DFT results

bare Ge(100) showing the p(2×2) buckled-dimer structure, reaction AlMe2* → AlMe* + Me* (further dissociation; following AlMe3 → AlMe2* + Me*; the grafted Al is bonded to two Ge of the surface), periodic surface cell, 1.28 nm² by r²SCAN+rVV10 → C-Ge distance at the transition state (a bond that the reaction forms) 2.44 Å, Al-C distance at the transition state (a bond that the reaction breaks) 2.30 Å, lower bound on the transition state's imaginary frequency 369 cm-1